Calculated properties

crystal & symmetry & case & functional & remark & result \\
\hline
InGaZnO₄ in a low-density amorphous state at 4.75 g/cm³ & - & O atom (of a hydroxyl; neighbours Ga at 1.92 Å (which has 4 O), In at 2.21 Å (5 O); H at 0.992 Å; 0.99 Å from the defect) at interstitial H (charge -1; as a hydroxyl; nearest metals Ga at 2.5 Å, Zn at 2.7 Å, In at 2.8 Å, In at 3.1 Å and In at 3.1 Å) & HSE06 ΔSCF on r²SCAN geometries & a learned potential made the glass; metals trap two of the electrons, and in HSE06 such forms are almost never as stable as charge +1; includes a lasting rearrangement of the glass; without the cell's charged background, about 0.2 eV higher per unit of positive charge & ΔBE(O 1s) relative to the O mean in the defect-free film 1.38 eV \\
amorphous SiO₂ with 4.1×10¹⁴ OH/cm² & - & reaction O-H* + MoO2Cl2 → O-MoO2Cl* + HCl at a full inhibitor layer of methanesulfonic acid (bound by MeSO3H + OH* → CH3SO3* + H2O; 3.4 per nm²), 1.45 nm² supercell, gas pressure 10 Pa & transition-state theory on ωB97M-V//r²SCAN+rVV10 & not checked against measurements; one patch of a glass that a learned potential made; the slab has a lower form; with estimated vibrations & log10 of the first-order rate constant for reaction of the adsorbed species, in s⁻¹, at 400 °C -3.4 \\
bare C54-TiSi2(001) & - & MoO2Cl2 adsorbed, 1.57 nm² cell & r²SCAN+rVV10 & not checked against measurements; the slab has a lower form & energy change on adsorption of the intact molecule (negative if bound) -5.51 eV \\
hexagonal niobium disilicide & P6₂22 & P in an interstitial position & DFT-r2SCAN & not checked against measurements & formation energy relative to the most stable P site in the extreme Nb-rich limit, where a native defect has zero formation energy 4.26 eV; formation energy relative to the most stable P site in the extreme Si-rich limit, where a native defect has zero formation energy 1.99 eV; ΔE_f relative to the most stable P site (midpoint chemical potentials) 3.12 eV \\
GaMe3 adsorbed on hydroxylated monoclinic HfO2(-111), with 2.3 terminal OH and 2.3 bridging OH per nm² & - & undissociated, 0.76 molecules/nm² & RPA+rSE@PBEsol//r²SCAN+rVV10 & not checked against measurements & adsorption energy, defined as E(adsorbate/surface) − E(surface) − E(free adsorbate) -1.33 eV \\
borophosphosilicate glass with three B and two P to 14 Si (modelled as Si28B6P4O75) & - & reaction Si-O + NH3 → Si-NH2 + H-O of one molecule with one Si-O bond, at one 1.65 Å bond picked for a low product, with the attacked Si bonded to 4 O, and the leaving O to 1 P and 1 Si at an angle of 137° to the bond & rev-vdW-DF2 on r²SCAN+rVV10 geometries & the same calculation in r2SCAN+rVV10 missed its lab check on reaction energies; the glass is a bond-switching model & overall reaction energy from the free gas molecule and guest-free glass to the product (negative if downhill) -0.08 eV \\
reaction Ru(acac)2(CO)2(g) → Ru(s) + 5/2 C2H4(g) + 6 CO(g) + CH4(g) & - & acac: acetylacetonate & ωB97M-V with measured sublimation enthalpies & this method missed its lab check & change in enthalpy on reaction, ΔH, at 298 K 4.90 eV \\
beta-gallia & C2/m & H–F defect pair (Hᵢ–F_O), minimum-energy configuration at every charge state & DD-r²SCAN & not checked against measurements & relaxation volume in charge state 0 6.8 Å³; formation energy sensitivity to equibiaxial tensile strain in the (001) plane for the defect with charge 0, ∂E_form/∂ε -42 meV/%; slope of defect formation energy vs. axial tensile strain, uniaxial stress in the [100] direction, q = 0 -32 meV/% \\
Ag substitutional at the W site of freestanding single-layer 2H-WSe₂ & - & - & dielectric-dependent range-separated hybrid r²SCAN & such values missed their lab check & charge-state transition level (0/+1) referenced to the VBM 0.54 eV; charge-state transition level (0/+1) under the CBM 2.03 eV; absolute (+1/0) transition level (vacuum level = 0) -5.22 eV; charge-state transition level (−1/0) referenced to the VBM 1.48 eV; charge-state transition level (−1/0) under the CBM 1.10 eV; absolute (0/-1) transition level (vacuum level = 0) -4.29 eV \\
a-InGaZnO (In:Ga:Zn = 2:1:1) & - & O atom (neighbours Ga at 1.85 Å (which has 4 O), In at 2.14 Å (5 O), In at 2.16 Å (4 O), In at 2.62 Å (6 O); 2.67 Å from the defect) at interstitial H (charge -1; as H on metal; nearest metals In at 1.9 Å, In at 1.9 Å, In at 2.9 Å, Zn at 3.3 Å and Ga at 3.4 Å) & HSE06 ΔSCF on r²SCAN geometries & not checked against measurements; a learned potential made the glass; usually not the lowest form at this charge; without the cell's charged background, about 0.2 eV higher per unit of positive charge & ΔBE(O 1s) relative to the O mean in the defect-free film 0.07 eV \\
tetragonal (P42/nmc) Hf0.5Zr0.5O2 with C on 6.25% of the cation sites & - & stress-free, one quasi-random Hf15Zr15C2O64 cell & r²SCAN+rVV10 & this method missed its lab check; the tetragonal cell is distorted, and is tetragonal only on average & mean static dielectric constant at fixed strain 28.3; lowest principal low-frequency permittivity at constant strain, electronic plus ionic 22.3; middle principal static relative permittivity at fixed strain 29.2; maximum principal value of the clamped static dielectric tensor (constant strain) 33.4 \\
silicon-I & - & Co–C defect pair (Coᵢ–C_Si), charge 0, spin 1/2, about C2v symmetry, nucleus: Si with 1 C at 1.99 Å, 1 Co at 2.37 Å and 3 Si at 2.44 to 2.46 Å, 2.37 Å from the atom with the most spin, mean of 2 alike & r²SCAN on HSE06 geometries & the isotropic part lacks core polarization & A_iso(²⁹Si) -4.28 MHz; axial component b of the ²⁹Si hyperfine tensor (A∥ = a + 2b) -6.07 MHz \\